Within r²SCAN, Pd2 Sb1 Te2 (P6₃/mmc, no. 194) is found to have a magnetic moment of 0.00 μB per atom.

C1 Co2 Cu5 Ni2 (P3m1, no. 156) was studied in r²SCAN (remark: the magnetic order is undecided), where its magnetic moment equals 0.51 μB per atom.

Y2Hf2N3 (C2/m) was studied in r²SCAN, where its magnetic moment equals 0.00 μB per atom.

Na2MgSnSe4 (I-42m) was studied in GGA-PBEsol, where its magnetic moment equals 0.00 μB per atom.